{"compound": "gaseous SiHF2I⁻", "system": "doublet, anion of: difluoroiodosilane", "method": "ωB97X-D3(BJ)", "largest F-Si-H angle [degrees]": 105, "smallest F-Si-I angle [degrees]": 94, "largest F-Si-I angle [degrees]": 160, "H-Si-I angle [degrees]": 93}